MoP in P-6m2, Li in solid solution, chemical potentials bounded by the elemental phases or spontaneous vacancy formation, competing compounds not considered | r²SCAN (remark: this method missed its lab check; this route is in doubt) | equilibrium Ea for Mo-vacancy-assisted diffusion from the ground-state site, Mo-rich 6.03 eV | equilibrium Ea for Mo-vacancy-assisted diffusion from the ground-state site, P-rich 4.61 eV